r2SCAN predicts that MgSO4 (Cmcm) has a mean electron mass of 0.50 electron masses.

r2SCAN predicts that monoclinic Na3Sc2TiS6 (No. 12) has a mean electron mass of 1.30 electron masses.

r2SCAN predicts that orthorhombic LiBi3O4Cl2 (No. 38) has a mean electron mass of 0.49 electron masses.

r2SCAN+rVV10 gives trigonal Sr3Se2S (No. 164) a mean electron mass of 0.40 electron masses.

r2SCAN+rVV10 predicts that triclinic C16H12BrNO2 (No. 2) has a mean electron mass of 4.10 electron masses.

r2SCAN predicts that monoclinic Na2OsO5 (No. 9) has a mean electron mass of 5.30 electron masses.

r2SCAN+rVV10 gives trigonal Bi4In2S9 (No. 165) a mean electron mass of 0.30 electron masses.

r2SCAN+rVV10 gives orthorhombic Cs2PtTeSe (No. 44) a mean electron mass of 0.86 electron masses.